First-principles data

Formula	Case	Theory	Remark	Result
amorphous indium gallium oxide with an atomic In:Ga ratio of 1:1	O atom (bonded to 2 In and 1 Ga; to 2 In and 2 Ga without the defect; 2.66 Å from the defect) at an O vacancy (charge +2; the missing O was bonded to 2 In and 2 Ga; nearest metals Ga at 2.0 Å, Ga at 2.1 Å, In at 2.4 Å, In at 2.5 Å and Ga at 3.2 Å)	LAK on r2SCAN geometries	such values missed their lab check; a learned potential made the glass	C_Q (e²qQ/h) of ¹⁷O 5.13 MHz
amorphous gallium zinc oxide with an atomic Ga:Zn ratio of 5:1	O atom (bonded to 3 Ga; 2.83 Å from the defect) (the higher in coupling of 2 such) at an O vacancy holding one H (charge -1; as H on metal; the missing O was bonded to 2 Ga and 1 Zn; nearest metals Ga at 1.6 Å, Ga at 1.6 Å, Zn at 2.3 Å, Ga at 2.9 Å and Ga at 3.1 Å)	LAK on r2SCAN geometries	such values missed their lab check; a learned potential made the glass; metals trap two of the electrons	C_Q (e²qQ/h) of ¹⁷O 5.58 MHz
amorphous InGaZnO_x (In/Ga/Zn molar ratio 3/1/2)	O atom (neighbours Zn at 1.95 Å (which has 4 O), In at 2.01 Å (6 O), In at 2.06 Å (6 O); 2.41 Å from the defect) at an O vacancy with one H 3.6 Å away (charge -1; as H on metal; the missing O was bonded to 3 In and 1 Ga; the metals nearest to the vacant site are Zn at 1.5 Å, Ga at 1.6 Å, In at 2.5 Å, Zn at 2.8 Å and Zn at 3.5 Å)	r²SCAN	such values missed their lab check; a learned potential made the glass; it may ionize in a larger cell; metals trap two of the electrons, and in HSE06 such forms are almost never as stable as charge +1	C_Q (e²qQ/h) of ¹⁷O 3.84 MHz; electric-field-gradient (EFG) asymmetry η 0.83
amorphous gallium zinc oxide with an atomic Ga:Zn ratio of 1:5	O atom (bonded to 1 Ga and 3 Zn; 3.21 Å from the defect) at an O vacancy (charge +2; the missing O was bonded to 4 Zn; nearest metals Zn at 2.0 Å, Zn at 2.2 Å, Zn at 2.6 Å, Zn at 2.9 Å and Zn at 3.3 Å)	HSE06 on r2SCAN geometries	such values missed their lab check; a learned potential made the glass	C_Q (e²qQ/h) of ¹⁷O -4.06 MHz
amorphous InGaZnO_x (In/Ga/Zn molar ratio 1/4/1)	O atom (bonded to 3 Ga; 3.19 Å from the defect) at an O vacancy holding two H (charge 0; as two H on metals; the missing O was bonded to 3 Ga and 1 Zn; nearest metals Ga at 1.7 Å, Ga at 2.0 Å, Ga at 2.4 Å, Zn at 2.7 Å and Ga at 3.5 Å)	r²SCAN	such values missed their lab check; a learned potential made the glass	C_Q (e²qQ/h) of ¹⁷O 5.94 MHz; electric-field-gradient (EFG) asymmetry η 0.18
amorphous In-Ga-Zn oxide (In:Ga:Zn = 2:3:1)	O atom (bonded to 1 In, 2 Ga and 1 Zn; to 1 In and 2 Ga without the defect; 3.55 Å from the defect) at an O vacancy holding one H (charge +1; as H on metal; the missing O was bonded to 2 Ga and 1 Zn; nearest metals Ga at 1.7 Å, Zn at 2.2 Å, Ga at 2.2 Å, Zn at 2.8 Å and Ga at 3.2 Å)	r²SCAN	such values missed their lab check; a learned potential made the glass; includes a lasting rearrangement of the glass	C_Q (e²qQ/h) of ¹⁷O 3.42 MHz; electric-field-gradient (EFG) asymmetry η 0.70
amorphous In-Ga oxide (In:Ga = 1:5)	O atom (bonded to 3 Ga; 3.04 Å from the defect) at an O vacancy holding one H (charge +1; as H on metal; the missing O was bonded to 3 Ga; nearest metals Ga at 1.9 Å, Ga at 2.1 Å, Ga at 2.4 Å, Ga at 3.4 Å and Ga at 3.6 Å)	r²SCAN	such values missed their lab check; a learned potential made the glass; includes a lasting rearrangement of the glass	C_Q (e²qQ/h) of ¹⁷O 6.96 MHz; electric-field-gradient (EFG) asymmetry η 0.10
amorphous gallium zinc oxide with an atomic Ga:Zn ratio of 2:1	O atom (bonded to 3 Ga; 2.78 Å from the defect) at interstitial H (charge +1; as a hydroxyl; nearest metals Ga at 2.4 Å, Zn at 2.5 Å, Ga at 2.6 Å, Ga at 3.0 Å and Ga at 3.1 Å)	r²SCAN	such values missed their lab check; a learned potential made the glass	C_Q (e²qQ/h) of ¹⁷O 6.21 MHz; electric-field-gradient (EFG) asymmetry η 0.32
amorphous InGaZnO_x (In/Ga/Zn molar ratio 2/1/3)	O atom (bonded to 2 In and 1 Zn; 3.97 Å from the defect) at an O vacancy holding one H (charge +1; as H on metal; the missing O was bonded to 1 In, 1 Ga and 1 Zn; nearest metals Zn at 1.9 Å, In at 2.2 Å, In at 3.0 Å, Zn at 3.1 Å and Zn at 3.1 Å)	LAK on r2SCAN geometries	such values missed their lab check; a learned potential made the glass; includes a lasting rearrangement of the glass	C_Q (e²qQ/h) of ¹⁷O 4.17 MHz
amorphous InGaZnO_x (In/Ga/Zn molar ratio 1/3/6)	O atom (bonded to 2 Ga and 2 Zn at 1.86 to 2.10 Å), pristine, quenched model 8	r²SCAN	such values missed their lab check; a learned potential made the glass	C_Q (e²qQ/h) of ¹⁷O 2.50 MHz; electric-field-gradient (EFG) asymmetry η 0.76
amorphous In-Ga-Zn oxide (In:Ga:Zn = 2:1:1)	O atom (bonded to 2 In and 1 Ga; 2.62 Å from the defect) at an O vacancy with one H 2.3 Å away (charge -1; as H on metal; the missing O was bonded to 1 In and 2 Ga; the metals nearest to the vacant site are Ga at 1.7 Å, In at 1.7 Å, Ga at 2.2 Å, Zn at 3.2 Å and In at 3.2 Å)	LAK on r2SCAN geometries	such values missed their lab check; a learned potential made the glass; it may ionize in a larger cell; metals trap two of the electrons, and in HSE06 such forms are almost never as stable as charge +1	C_Q (e²qQ/h) of ¹⁷O 5.02 MHz
amorphous InGaZnO_x (In/Ga/Zn molar ratio 5/1/3)	O atom (bonded to 3 In and 1 Zn; 3.24 Å from the defect) at an O vacancy with one H 3.7 Å away (charge +1; as H on metal; the missing O was bonded to 3 In and 1 Zn; the metals nearest to the vacant site are Zn at 1.6 Å, In at 2.1 Å, In at 2.6 Å, Zn at 3.0 Å and In at 3.0 Å)	r²SCAN	such values missed their lab check; a learned potential made the glass	C_Q (e²qQ/h) of ¹⁷O -2.60 MHz; electric-field-gradient (EFG) asymmetry η 0.16
amorphous In-Zn oxide (In:Zn = 1:1)	O atom (bonded to 1 In and 2 Zn; to 2 In and 2 Zn without the defect; 3.00 Å from the defect) at an O vacancy (charge +2; the missing O was bonded to 1 In and 2 Zn; nearest metals Zn at 2.0 Å, Zn at 2.1 Å, In at 2.2 Å, Zn at 3.4 Å and Zn at 3.6 Å)	r²SCAN	such values missed their lab check; a learned potential made the glass	C_Q (e²qQ/h) of ¹⁷O 4.03 MHz; electric-field-gradient (EFG) asymmetry η 0.38
amorphous gallium zinc oxide with an atomic Ga:Zn ratio of 1:1	O atom (bonded to 2 Ga and 1 Zn at 1.81 to 1.92 Å), pristine, quenched model 8	r²SCAN	such values missed their lab check; a learned potential made the glass	C_Q (e²qQ/h) of ¹⁷O 5.32 MHz; electric-field-gradient (EFG) asymmetry η 0.40
amorphous indium gallium oxide with an atomic In:Ga ratio of 2:1	O atom (bonded to 3 In and 1 Ga at 1.85 to 2.33 Å), pristine, quenched model 6	HSE06 on r2SCAN geometries	such values missed their lab check; a learned potential made the glass; the sign means little, as η is near 1	C_Q (e²qQ/h) of ¹⁷O -3.29 MHz
amorphous InGaZnO_x (In/Ga/Zn molar ratio 2/1/2)	O atom (bonded to 2 In and 1 Ga; 3.99 Å from the defect) at an O vacancy with one H 2.2 Å away (charge -1; as H on metal; the missing O was bonded to 2 In and 1 Zn; the metals nearest to the vacant site are Zn at 1.7 Å, In at 2.0 Å, In at 2.4 Å, Zn at 2.9 Å and Ga at 3.5 Å)	r²SCAN	such values missed their lab check; a learned potential made the glass; metals trap two of the electrons, and in HSE06 such forms are almost never as stable as charge +1	C_Q (e²qQ/h) of ¹⁷O 4.64 MHz; electric-field-gradient (EFG) asymmetry η 0.49